DFT results

Within r2SCAN+rVV10, the neutral point defect V_Te in ordered Hg0.25Cd0.75Te0.25S0.75 (space group Cm, #8) is found to have a change in total supercell magnetisation on introducing a vacancy of 0.00 μ_B. Within HSE06, Li3YN2 (space group Ia-3, #206) is found to have a calculated direct gap E_g^dir of 3.33 eV.